NaCd2InS4 [Cm] by HSE06 => calculated smallest valence-to-conduction band gap at the same k-point 2.271 eV, median optical transition energy 6.975 eV
Ba2HgAs2 [Cmc21], -0.8% biaxial strain in the (001) plane by GW (G₀W₀@r2SCAN) => calculated smallest valence-to-conduction band gap at the same k-point 0.554 eV
Ba4CaO5 [I4/m], on the lattice of Sr4CaO5 by B1WC => calculated smallest valence-to-conduction band gap at the same k-point 3.240 eV
Sn4SO7 [R3] by HSE06 => calculated smallest valence-to-conduction band gap at the same k-point 1.819 eV
CaSrTi2O6 [P4/mmm] by r2SCAN => calculated smallest valence-to-conduction band gap at the same k-point 2.559 eV
Al2TiO5 [Pnnm], +3% biaxial strain in the (010) plane, other dimensions held by HSE06 => calculated smallest valence-to-conduction band gap at the same k-point 5.535 eV, average in-plane stress (tensile positive) 9.846 GPa
Ti2P2O9 [P21/c], +1.6% uniaxial strain along [010], other dimensions held by HSE06 => calculated smallest valence-to-conduction band gap at the same k-point 4.712 eV
wurtzite-kesterite Ag2ZnSiS4 by PBEsol => calculated smallest valence-to-conduction band gap at the same k-point 1.710 eV; vs expt.: optical gap 3.28 eV
In2Ga4AlP7 [R3m] by HSE06 => calculated smallest valence-to-conduction band gap at the same k-point 2.061 eV
As4Te5 [P21/m], at 1.5 GPa by B3LYP => calculated smallest valence-to-conduction band gap at the same k-point 1.670 eV
Xe [Fm-3m], at 4.5 GPa by HSE06+D3 => calculated smallest valence-to-conduction band gap at the same k-point 7.734 eV, harmonic average of the effective mass of holes over crystal directions 0.778 m_0; vs expt.: Xe (fcc, Fm-3m) at ambient pressure: band gap 9.3 eV
GeBi2Sb2Te7 [P-3m1] by HSE06 => calculated smallest valence-to-conduction band gap at the same k-point 0.748 eV, harmonic average of the effective mass of holes over crystal directions 0.128 m_0